DFT results

formula & symmetry & case & theory & remark & result \\
\hline
triclinic Al2Sn3SiO11 & P1, triclinic & - & rigid-ion Morse (force field) & doubtful: it includes the strain energy of another functional's geometry & energy of mixing from Al2Si4O11 and Al2Sn4O11 in the P-1 structure 440.2 meV/atom \\
orthorhombic CaLaCoCu & Amm2, orthorhombic & fixed CaLaIrCu cell & MACE-MPA-0 (machine-learned potential) & - & lowest optical phonon at the zone centre (negative if imaginary) 41.31 cm⁻¹ \\
rhombohedral ordered Hg0.4Zn0.6Se0.2Te0.8 & R3m, rhombohedral & - & HSE06 & - & calculated smallest direct gap 0.453 eV \\
cubic In3Sn & Pm-3m, cubic & - & rSCAN & doubtful & density of states within about 0.2 eV of the Fermi level 0.421 states/eV per atom \\
tetragonal FeIrSi2 & P4/mmm, tetragonal & - & MACE-MPA-0 (machine-learned potential) & doubtful: it relaxed to a cell whose proportions differ from the given one's by over 8% & bulk modulus 300 GPa \\
cubic MgRhCuSn & F-43m, cubic & - & r²SCAN & - & density 8.187 g/cm³; mean distance to the nearest neighbour 2.732 Å; lattice constant a 6.309 Å; mean distance from the Rh site to its 8 nearest neighbours 2.732 Å \\
phase III KNO3 & - & (10-10) in-plane biaxial strain of -0.5% & WC & - & calculated band gap 3.0 eV \\
cubic MoGe & Pm-3m, cubic & - & LDA & - & density of states within about 0.2 eV of the Fermi level 1.212 states/eV per atom \\
rhombohedral Pb3Hg2S3Te2 & R3m, rhombohedral & - & HSE06 & - & density 8.432 g/cm³; mean distance to the nearest neighbour 2.940 Å; lattice constant a 4.264 Å; lattice constant c 51.56 Å; mean distance from the Hg site to its 6 nearest neighbours 2.931 Å \\
monoclinic Au3BiSe4 & C2/m, monoclinic & - & PET-OMAD-S (machine-learned potential) & - & lowest optical phonon at the zone centre (negative if imaginary) -89.33 cm⁻¹ \\
tetragonal Mg2AgAlTe4 & I-42m, tetragonal & - & PBEsol+D3(BJ) & - & electron effective mass 0.13 m_e \\
tetragonal MgZr6Al & P4/mmm, tetragonal & - & HSE06 & - & density of states within about 0.2 eV of the Fermi level 0.697 states/eV per atom; shear modulus (Hill average) 52.82 GPa; Young's modulus (Hill average) 133.0 GPa; elastic constant C11 145.2 GPa; elastic constant C12 65.74 GPa; elastic constant C13 65.62 GPa \\